r2SCAN+rVV10 run on ordered SnSe0.5S0.5 in Pmc2_1, no. 26 finished: calculated least direct gap slope with log volume = 4.47 eV, hydrostatic bulk modulus = 29.9 GPa
r²SCAN run on ordered Mg0.5Hg0.5S in R-3m, no. 166 finished: calculated least direct gap slope with log volume = 1.13 eV, hydrostatic bulk modulus = 42.1 GPa
r2SCAN+rVV10 run on ordered Ba0.25Ca0.75S in P4/mmm, no. 123 finished: calculated least direct gap slope with log volume = 2.59 eV, hydrostatic bulk modulus = 56.3 GPa
r2SCAN+rVV10 run on Nd2(C2O4)3·6H2O in P-1, no. 2 (remark: 4f levels left out) finished: calculated least direct gap slope with log volume = 0.42 eV, hydrostatic bulk modulus = 28.7 GPa
r2SCAN+U run on TiCoBa2O6 in C2/m, no. 12 finished: calculated least direct gap slope with log volume = 0.48 eV, log moment slope with log volume = 0.33, hydrostatic bulk modulus = 121 GPa
r²SCAN run on europium(II) thiocyanate (Eu(SCN)2) in C2/c, no. 15 finished: calculated least direct gap slope with log volume = 1.77 eV, log moment slope with log volume = -0.01, hydrostatic bulk modulus = 27.0 GPa
r²SCAN run on LaInF6 in Fm-3m finished: calculated least direct gap slope with log volume = -6.07 eV, hydrostatic bulk modulus = 75.5 GPa
r2SCAN+rVV10 run on Mo3Se2S4 in P3m1, no. 156 finished: calculated least direct gap slope with log volume = -1.55 eV, hydrostatic bulk modulus = 35.8 GPa
r²SCAN run on SrSc2Si3O10 in P21/m finished: calculated least direct gap slope with log volume = -3.38 eV, hydrostatic bulk modulus = 116 GPa
r2SCAN+rVV10 run on CdInBr3 in Pnma finished: calculated least direct gap slope with log volume = 3.02 eV, hydrostatic bulk modulus = 21.2 GPa
r²SCAN run on o-Cu5CsS3 finished: calculated least direct gap slope with log volume = 0.05 eV, hydrostatic bulk modulus = 39.0 GPa
r²SCAN run on Sn2Zn2KCs3 in Pm, no. 6 finished: calculated least direct gap slope with log volume = 0.77 eV, hydrostatic bulk modulus = 13.2 GPa
r2SCAN+U run on Ti3GeO7 in P21/m finished: calculated least direct gap slope with log volume = 0.65 eV, hydrostatic bulk modulus = 147 GPa
r2SCAN+rVV10 run on Sr5P8 in C2/m, no. 12 finished: calculated least direct gap slope with log volume = 1.42 eV, hydrostatic bulk modulus = 50.8 GPa
r2SCAN+rVV10 run on SnCa2Te3 in P-3m1, no. 164 finished: calculated least direct gap slope with log volume = 0.66 eV, hydrostatic bulk modulus = 42.8 GPa
r2SCAN+rVV10 run on W2MoSe2S4 in P3m1 finished: calculated least direct gap slope with log volume = -1.32 eV, hydrostatic bulk modulus = 36.0 GPa